Computed values

Task: estimate the r2SCAN result for Y₂Au₃Ga₂ [C2/m].
Answer: V_zz(Y) -2.00 ×10²¹ V/m², asymmetry parameter η of the Y EFG tensor 0.67, V_zz(Ga) -3.89 ×10²¹ V/m², asymmetry parameter η of the Ga EFG tensor 0.26, magnitude of the Ga quadrupole coupling constant 16.1 MHz and max. NQR freq. (Ga) 8.12 MHz

Task: estimate the r2SCAN result for Ca2Pd2Au [Immm].
Answer: mean Ca Bader volume 14.1 Å^3, mean Pd Bader volume 25.4 Å^3 and mean Au Bader volume 28.7 Å^3

Q: What does r2SCAN+rVV10 give for K₂TbDyTe₄ [P2/m]?
A: The E_form is -1.66 eV atom⁻¹.

Task: estimate the r2SCAN result for CaBe2Ge2 [P4/nmm].
Answer: N_3d(E_F) of Ca in states/(eV·Ca atom) 0.082, N_4s(E_F) of Ge in states/(eV·Ge atom) 0.031 and N_4p(E_F) of Ge in states/(eV·Ge atom) 0.19

Task: estimate the r2SCAN+rVV10 result for CdGaSbSe [R3m].
Answer: bulk modulus K 54 GPa

Task: estimate the HSE06 result for HfGeCl₆ [P3̄1c].
Answer: calculated E_gap 4.30 eV

Q: What does HSE06 give for Ge3Si13 [P1]?
A: The calculated E_g (direct) is 1.42 eV and the calculated band gap including spin-orbit coupling is 1.07 eV.

Q: What does r2SCAN give for MnFe₄Ga [P1̄]?
A: The elastic constant C11 is 228 GPa, the elastic constant C12 is 87.3 GPa, the elastic constant C13 is 84.4 GPa, the elastic constant C22 is 212 GPa, the elastic constant C23 is 115 GPa and the elastic constant C33 is 200 GPa.

Q: What does r2SCAN+U give for K₂NiNp₃O₁₂ [P1̄]?
A: The mean K Bader volume is 22.6 Å^3, the mean Ni Bader volume is 8.6 Å^3, the mean Np Bader volume is 13.8 Å^3 and the mean O Bader volume is 16.1 Å^3.

Q: What does r2SCAN+U+rVV10 give for ferric vanadate (FeVO₄) [P1̄]?
A: The Curie-Weiss temperature θ_CW is -74 K.

Task: estimate the r2SCAN result for Sr₂Mg₁₂Ag₇ [P6̄].
Answer: electronic DOS at the Fermi energy 0.44 per eV per atom

Task: estimate the r2SCAN result for ScZrCu2 [Cmcm].
Answer: V_zz(Sc) 0.83 ×10²¹ V/m², asymmetry parameter η of the Sc EFG tensor 0.08, magnitude of the Sc quadrupole coupling constant 4.39 MHz, max. NQR freq. (Sc) 0.941 MHz, V_zz(Zr) -1.97 ×10²¹ V/m² and asymmetry parameter η of the Zr EFG tensor 0.57